DFT results

hybrid DFT (HSE06) predicts that the (100) surface of Bi3InSe6 (Cmc21) (11.5 Å film) has an average nearest-neighbor distance of 2.638 Å, a separation of the film's two opposite outermost atomic planes of 10.67 Å and a minimum distance between any two atoms of 2.571 Å.